{"formula": "pristine RuAl(110)", "case": "surface Al atom (bonded to 6 Ru and 2 Al, and to O of the adsorbate; level with the adsorbate-free surface's top heavy atom) beside reacted MoO2Cl2 (split into Cl2MoO (on Al and Ru) and O (on Al and Ru)), 1.00 nm⁻² coverage", "xc": "r2SCAN+rVV10", "remark": "other products may be lower", "shortest bond length Al-Ru [Å]": 2.47, "longest bond length Al-Ru [Å]": 2.82, "shortest bond length Al-Al [Å]": 2.86, "longest bond length Al-Al [Å]": 2.94, "bond length Al-O (to the adsorbate) [Å]": 1.80}
{"formula": "amorphous SiO2 with 4.1×10¹⁴ OH/cm²", "case": "Mo(CO)6 adsorbed on a full inhibitor layer of trimethoxy(phenyl)silane (bound by SiPh(OMe)3 + H* → SiC8H11O2* + CH4O; 2.1 per nm²), less one molecule per cell,, A = 1.45 nm² per cell", "xc": "r2SCAN+rVV10", "remark": "one patch of a glass that a learned potential made; the reference layer relaxed to a lower form; the slab has a lower form", "shortest distance from the molecule's O to the surface's O [Å]": 2.86, "height of the precursor's Mo above the undisturbed layer's top heavy atom [Å]": -1.4, "net Bader charge of the adsorbed molecule [e]": -0.03}
{"formula": "Ru(0001)-p(2×2)-O (θ = 1/4, hcp sites)", "case": "Cl atom (bonded to 3 Ru of the surface) of reacted BCl3 (split into BCl2 (on O and Ru) and Cl (on Ru)), 0.99 nm⁻² coverage", "xc": "r2SCAN ΔSCF on r2SCAN+rVV10 geometries", "remark": "not checked against measurements; other products may be lower", "core-level Cl 2p3/2 binding-energy shift (relative to Cl bonded to B in gaseous BCl3, after adding the adsorbate-free surface's work function) [eV]": -2.90, "initial-state part of the Cl 2p3/2 shift (relative to Cl bonded to B in gaseous BCl3, after adding the adsorbate-free surface's work function) [eV]": 0.66, "final-state (screening) part of the Cl 2p3/2 shift (relative to Cl bonded to B in gaseous BCl3, after adding the adsorbate-free surface's work function) [eV]": -3.56}
{"formula": "monoclinic Ga2O3", "case": "point defect Cr_{Ga}, charge +2, spin 1/2, on the Ga site with 4 O at a mean 1.84 Å, about Cs symmetry, nucleus: O with 1 Cr at 1.67 Å and 2 Ga at 2.14 to 2.15 Å, 1.67 Å from the atom with the most spin", "xc": "r2SCAN on HSE06 geometries", "remark": "in a test radical the isotropic part was over 25% off the all-electron value", "isotropic ¹⁷O hyperfine coupling a [MHz]": -3.46, "axial ¹⁷O hyperfine coupling b (A∥ = a + 2b) [MHz]": -10.3}
{"formula": "hexagonal GaN", "case": "point defect Cu_{Ga}, μ_tot(q = +1) = 3 μB, μ_tot(q = 0) = 2 μB", "xc": "HSE06", "mass-weighted displacement ΔQ between the charge states (+1/0) [amu^½ Å]": 1.23, "largest displacement of an atom between the charge states (+1/0) [Å]": 0.07}
{"formula": "amorphous gallium-zinc oxide (2:1 Ga:Zn)", "case": "Ga atom (bonded to 4 O; 3.51 Å from the defect) at interstitial H (charge -1; as H on metal; nearest metals Ga at 1.6 Å, Zn at 1.8 Å, Ga at 2.9 Å, Ga at 3.2 Å and Zn at 3.2 Å)", "xc": "r2SCAN", "remark": "such values missed their lab check; a learned potential made the glass; usually not the lowest form at this charge; includes a lasting rearrangement of the glass", "quadrupole coupling C_Q of ⁷¹Ga [MHz]": 11.9, "field-gradient asymmetry η": 0.45}
{"formula": "amorphous HfO2 with 6.7×10¹⁴ OH/cm²", "case": "reaction AsH3 → AsH2* + H*, A = 1.19 nm² per cell", "xc": "optB88-vdW//r2SCAN+rVV10", "remark": "r2SCAN+rVV10 missed its lab check on barriers; one patch of a glass that a learned potential made", "activation barrier (from the adsorbed state) [eV]": 1.96, "transition-state energy (relative to the separated reactants) [eV]": 1.42}
{"formula": "hydroxylated anatase TiO2(001), with 4.7 terminal OH per nm²", "case": "F atom (in F5Mo; bonded to Mo, and to Ti of the surface; F-Mo 2.21 Å, F-surface Ti 1.92 Å) of reacted MoF6 (split into F5MoO (with O from the slab, on Ti) and F (on Ti)), coverage 0.78 per nm²", "xc": "HSE06 ΔSCF on r2SCAN+rVV10 geometries", "remark": "not checked against measurements; the real surface's full reconstruction is left out; other products may be lower", "core-level F 1s binding-energy shift (relative to F bonded to Mo in gaseous MoF6) [eV]": -2.34}
{"formula": "gas-phase reaction SnH2Br2 → SnHBr2 + H", "xc": "a collision-limit estimate on ωB97M(2)//PBE0-D3(BJ)", "remark": "not checked against measurements", "log10 of an upper bound on the high-pressure rate constant in s⁻¹ (200 °C)": -16.0, "log10 of an upper bound on the high-pressure rate constant in s⁻¹ (300 °C)": -10.2, "log10 of an upper bound on the high-pressure rate constant in s⁻¹ (400 °C)": -6.2}
{"formula": "gas-phase DI channel e⁻ + GeOCl → 2e⁻ + GeCl⁺ + O", "xc": "PBE0-D3(BJ)//ωB97X-D3(BJ)", "remark": "not checked against measurements", "thermochemical threshold energy at 0 K [eV]": 11.40}
{"formula": "amorphous indium-zinc oxide (1:3 In:Zn)", "case": "O atom (neighbours In at 2.11 Å (which has 5 O), In at 2.16 Å (6 O), In at 2.23 Å (6 O), Zn at 2.26 Å (4 O), Zn at 2.34 Å (5 O); 2.33 Å from the defect) at interstitial H (charge -1; as H on metal; nearest metals Zn at 1.7 Å, Zn at 1.7 Å, In at 2.6 Å, Zn at 2.8 Å and Zn at 3.0 Å)", "xc": "r2SCAN", "remark": "such values missed their lab check; a learned potential made the glass; usually not the lowest form at this charge; includes a lasting rearrangement of the glass", "quadrupole coupling C_Q of ¹⁷O [MHz]": -1.68, "field-gradient asymmetry η": 0.58}
{"formula": "gas-phase reaction [AlEt3]2 → 2 AlEt3", "xc": "a collision-limit estimate on r2SCAN-D4//PBE0-D3(BJ)", "remark": "not checked against measurements", "log10 of an upper bound on the high-pressure rate constant in s⁻¹ (200 °C)": 9.5, "log10 of an upper bound on the high-pressure rate constant in s⁻¹ (300 °C)": 11.3, "log10 of an upper bound on the high-pressure rate constant in s⁻¹ (400 °C)": 12.5}